DFT results

When one Sn atom on free-standing pristine monolayer 1H-MoTe2 is calculated with rev-vdW-DF2 on r2SCAN+rVV10 geometries (remark: the same calculation in r2SCAN+rVV10 missed its lab check; the top is a crossing of two electronic states), the transition-state energy relative to the isolated atom, for passage through the sheet is 1.24 eV.
We ran HSE06+rVV10 on r2SCAN+rVV10 geometries on one Mo atom on free-standing monolayer 1H-MoS2 with a vacancy of one Mo and three of its S neighbours (cut from the upper face) (remark: the same calculation in r2SCAN+rVV10 missed its lab check; a lower path may be missing) and found that its transition-state energy relative to the isolated atom, for passage through the sheet is -5.58 eV and its relative energy of the pass-through transition state (zero: adatom on pristine sheet) is -4.37 eV.
We ran rev-vdW-DF2 on r2SCAN+rVV10 geometries on one Sr atom on free-standing monolayer 1T-SnS2 with two S vacancies, one in each face and as close as they can be (remark: the same calculation in r2SCAN+rVV10 missed its lab check; may not be converged) and found that its transition-state energy relative to the isolated atom, for passage through the sheet is -2.60 eV and its relative energy of the pass-through transition state (zero: adatom on pristine sheet) is 1.13 eV.
We ran rev-vdW-DF2 on r2SCAN+rVV10 geometries on Pb on free-standing divacancy graphene (remark: the same calculation in r2SCAN+rVV10 missed its lab check; the highest hop lies on one face, not in the crossing) and found that its transition-state energy relative to the isolated atom, for passage through the sheet is -1.65 eV and its relative energy of the pass-through transition state (zero: adatom on pristine sheet) is -1.18 eV.
When one Fe atom on free-standing monolayer 1T-PtS2 with two S vacancies, one in each face and as close as they can be is calculated with RPBE on r2SCAN+rVV10 geometries (remark: the same calculation in r2SCAN+rVV10 missed its lab check; the empty opening is metastable), the transition-state energy relative to the isolated atom, for passage through the sheet is -2.76 eV and the relative energy of the pass-through transition state (zero: adatom on pristine sheet) is -1.10 eV.
When single Pb atom on freestanding 1T-ZrS$_{2}$ monolayer with two S vacancies at nearest sites on opposite faces is calculated with r2SCAN+rVV10 (remark: this method missed its lab check; may not be converged; the empty opening is metastable), the transition-state energy relative to the isolated atom, for passage through the sheet is -1.67 eV, the energy relative to bulk Pb at the transition state for passing through is 1.43 eV and the relative energy of the pass-through transition state (zero: adatom on pristine sheet) is 0.66 eV.
We ran HSE06+rVV10 on r2SCAN+rVV10 geometries on a lone Hf atom on free-standing graphene with a triangular tetravacancy (central C and its three neighbours missing) singly H-terminated at its 6 rim sites (remark: the same calculation in r2SCAN+rVV10 missed its lab check) and found that its transition-state energy relative to the isolated atom, for passage through the sheet is -3.14 eV and its relative energy of the pass-through transition state (zero: adatom on pristine sheet) is -1.52 eV.
When one Re atom on free-standing graphene with a six-atom hole (one ring) whose 6 rim atoms each carry one H is calculated with RPBE on r2SCAN+rVV10 geometries (remark: the same calculation in r2SCAN+rVV10 missed its lab check; a second code binds it more weakly), the transition-state energy relative to the isolated atom, for passage through the sheet is 0.57 eV.
We ran RPBE on r2SCAN+rVV10 geometries on single Al atom on Se-deficient freestanding monolayer GaSe, one Se atom removed from the top surface (remark: the same calculation in r2SCAN+rVV10 missed its lab check; may not be converged) and found that its transition-state energy relative to the isolated atom, for passage through the sheet is -0.21 eV and its relative energy of the pass-through transition state (zero: adatom on pristine sheet) is 0.36 eV.
When single Hf atom on free-standing ML h-BN with an B-rich 5-7 tilt grain boundary (B-B bonds, misorientation 21.8°) is calculated with RPBE on r2SCAN+rVV10 geometries (remark: the same calculation in r2SCAN+rVV10 missed its lab check; an electronic state is unsure), the transition-state energy relative to the isolated atom, for passage through the sheet is 1.57 eV and the relative energy of the pass-through transition state (zero: adatom on pristine sheet) is 1.69 eV.
When isolated Al atom on free-standing monolayer 1H-MoS$_{2}$ containing a tilt grain boundary of misorientation angle 21.8° made of 5- and 7-membered rings with Mo-Mo homoelemental bonds is calculated with r2SCAN+rVV10 (remark: this method missed its lab check; the top is a crossing of two electronic states), the transition-state energy relative to the isolated atom, for passage through the sheet is -3.52 eV, the energy relative to bulk Al at the transition state for passing through is 0.22 eV and the relative energy of the pass-through transition state (zero: adatom on pristine sheet) is -1.94 eV.
When a single Au adatom on suspended single-layer 1H-MoS$_{2}$ containing one S vacancy in its upper face, at 6% biaxial tension is calculated with HSE06+rVV10 on r2SCAN+rVV10 geometries (remark: the same calculation in r2SCAN+rVV10 missed its lab check; the highest hop lies on one face, not in the crossing), the transition-state energy relative to the isolated atom, for passage through the sheet is -1.25 eV and the relative energy of the pass-through transition state (zero: adatom on pristine sheet) is -0.15 eV.
When a single silicon atom on a suspended graphene membrane with one carbon atom missing is calculated with r2SCAN+rVV10 (remark: r2SCAN+rVV10 missed the one such barrier measured), the energy of the penetration transition state with respect to the isolated atom is -7.95 eV.
We ran rev-vdW-DF2 on r2SCAN+rVV10 geometries on a lone K atom on free-standing graphene with a N–O alternately co-doped double vacancy (4 rim atoms substituted) (remark: the same calculation in r2SCAN+rVV10 missed its lab check; the top is a crossing of two electronic states) and found that its transition-state energy relative to the isolated atom, for passage through the sheet is 1.44 eV and its relative energy of the pass-through transition state (zero: adatom on pristine sheet) is 2.68 eV.
When Y adatom on a free-standing 1H-MoS$_{2}$ monolayer with two neighbouring V_S2 column vacancies, top and bottom S missing in each is calculated with r2SCAN+rVV10 (remark: this method missed its lab check), the transition-state energy relative to the isolated atom, for passage through the sheet is -3.08 eV, the energy relative to bulk Y at the transition state for passing through is 1.26 eV and the relative energy of the pass-through transition state (zero: adatom on pristine sheet) is -0.44 eV.
We ran r2SCAN+rVV10 on one Hf atom on a perfect GaS monolayer without a substrate (remark: this method missed its lab check; may not be converged; the highest hop lies on one face, not in the crossing) and found that its transition-state energy relative to the isolated atom, for passage through the sheet is -1.09 eV and its energy relative to bulk Hf at the transition state for passing through is 5.60 eV.
We ran r2SCAN+rVV10 on one Ir atom on free-standing monolayer 1H-MoS2 with three empty S columns about one ring (remark: this method missed its lab check; may not be converged) and found that its transition-state energy relative to the isolated atom, for passage through the sheet is -6.43 eV, its energy relative to bulk Ir at the transition state for passing through is 1.16 eV and its relative energy of the pass-through transition state (zero: adatom on pristine sheet) is -3.23 eV.
We ran HSE06+rVV10 on r2SCAN+rVV10 geometries on one Co atom on free-standing pristine monolayer 1H-WSe2, at 6% biaxial tension (remark: the same calculation in r2SCAN+rVV10 missed its lab check; may not be converged) and found that its transition-state energy relative to the isolated atom, for passage through the sheet is -0.96 eV.
When one Nb atom on free-standing pristine monolayer 1H-WSe2 is calculated with rev-vdW-DF2 on r2SCAN+rVV10 geometries (remark: the same calculation in r2SCAN+rVV10 missed its lab check), the transition-state energy relative to the isolated atom, for passage through the sheet is -1.46 eV.
We ran RPBE on r2SCAN+rVV10 geometries on V single atom on pristine 1T-phase HfS$_{2}$ monolayer, free-standing (remark: the same calculation in r2SCAN+rVV10 missed its lab check; the saddle is unconfirmed; an electronic state is unsure; may not be converged) and found that its transition-state energy relative to the isolated atom, for passage through the sheet is -0.67 eV.
When a lone Mo atom on free-standing graphene with a N–O alternately co-doped double vacancy (4 rim atoms substituted) is calculated with HSE06+rVV10 on r2SCAN+rVV10 geometries (remark: the same calculation in r2SCAN+rVV10 missed its lab check), the transition-state energy relative to the isolated atom, for passage through the sheet is -2.74 eV and the relative energy of the pass-through transition state (zero: adatom on pristine sheet) is -2.48 eV.
We ran HSE06+rVV10 on r2SCAN+rVV10 geometries on single Y atom on S-deficient freestanding monolayer GaS, one S atom removed from the top surface (remark: the same calculation in r2SCAN+rVV10 missed its lab check; may not be converged; the highest hop lies on one face, not in the crossing) and found that its transition-state energy relative to the isolated atom, for passage through the sheet is -2.81 eV and its relative energy of the pass-through transition state (zero: adatom on pristine sheet) is -1.12 eV.
We ran RPBE on r2SCAN+rVV10 geometries on isolated Sn atom on free-standing monolayer 1H-MoS$_{2}$ containing a tilt grain boundary of misorientation angle 21.8° made of 5- and 7-membered rings with S-S homoelemental bonds (remark: the same calculation in r2SCAN+rVV10 missed its lab check; the top is a crossing of two electronic states) and found that its transition-state energy relative to the isolated atom, for passage through the sheet is 0.23 eV and its relative energy of the pass-through transition state (zero: adatom on pristine sheet) is 0.86 eV.
We ran rev-vdW-DF2 on r2SCAN+rVV10 geometries on one Ru atom on free-standing monolayer 1H-MoS$_{2}$ with O substituting both S atoms of one column (remark: the same calculation in r2SCAN+rVV10 missed its lab check) and found that its transition-state energy relative to the isolated atom, for passage through the sheet is -0.39 eV and its relative energy of the pass-through transition state (zero: adatom on pristine sheet) is 2.80 eV.
We ran r2SCAN+rVV10 on one Ca atom on free-standing monolayer 1H-MoS2 with one S vacancy in the upper face (remark: this method missed its lab check; an electronic state is unsure) and found that its transition-state energy relative to the isolated atom, for passage through the sheet is 3.23 eV, its energy relative to bulk Ca at the transition state for passing through is 5.47 eV and its relative energy of the pass-through transition state (zero: adatom on pristine sheet) is 4.99 eV.
When one Ta atom on free-standing monolayer 1H-WSe2 with a vacancy of one W and all its six Se neighbours is calculated with RPBE on r2SCAN+rVV10 geometries (remark: the same calculation in r2SCAN+rVV10 missed its lab check; may not be converged; the empty opening is metastable), the transition-state energy relative to the isolated atom, for passage through the sheet is -8.40 eV and the relative energy of the pass-through transition state (zero: adatom on pristine sheet) is -7.21 eV.
We ran HSE06+rVV10 on r2SCAN+rVV10 geometries on Ti single atom on pristine 1T-phase PtSe$_{2}$ monolayer, free-standing (remark: the same calculation in r2SCAN+rVV10 missed its lab check; may not be converged) and found that its transition-state energy relative to the isolated atom, for passage through the sheet is -3.54 eV.
We ran HSE06-D3(BJ) on r2SCAN+rVV10 geometries on an isolated S atom on suspended pristine monolayer h-BN (remark: r2SCAN+rVV10 missed the one such barrier measured; bonds of the sheet break open; partly strain, at r2SCAN+rVV10's lattice constant) and found that its energy of the penetration transition state with respect to the isolated atom is 6.11 eV.
When one Fe atom on a perfect InSe monolayer without a substrate is calculated with rev-vdW-DF2 on r2SCAN+rVV10 geometries (remark: the same calculation in r2SCAN+rVV10 missed its lab check; may not be converged), the transition-state energy relative to the isolated atom, for passage through the sheet is -1.70 eV.
We ran RPBE on r2SCAN+rVV10 geometries on one Rh atom on a free-standing trigonal-prismatic (1H) MoSe$_{2}$ monolayer lacking one Se atom in the upper face and the Se atom directly beneath it (remark: the same calculation in r2SCAN+rVV10 missed its lab check; the saddle is unconfirmed) and found that its transition-state energy relative to the isolated atom, for passage through the sheet is -2.16 eV and its relative energy of the pass-through transition state (zero: adatom on pristine sheet) is -0.05 eV.
When one Ti atom on a perfect InSe monolayer without a substrate is calculated with HSE06+rVV10 on r2SCAN+rVV10 geometries (remark: the same calculation in r2SCAN+rVV10 missed its lab check; the highest hop lies on one face, not in the crossing), the transition-state energy relative to the isolated atom, for passage through the sheet is -1.44 eV.
When one Rh atom on free-standing pristine monolayer GaS is calculated with RPBE on r2SCAN+rVV10 geometries (remark: the same calculation in r2SCAN+rVV10 missed its lab check; may not be converged), the transition-state energy relative to the isolated atom, for passage through the sheet is -1.49 eV.